First-principles data

Formula, Space group, Theory, L* value, CIELAB a*, b*, CIELAB chroma C*
Ca3Ag8Zn, "R3m, No. 160", r²SCAN, 88, 1, 9, 9
Sc6Ru5Al, Immm, r²SCAN, 73, 1, 3, 3
Ca2Ir3O8, "R-3m, No. 166", r²SCAN, 38, -5, -14, 15
Sc2Cu4Ga3Al, P-4m2, r²SCAN, 74, 5, 5, 7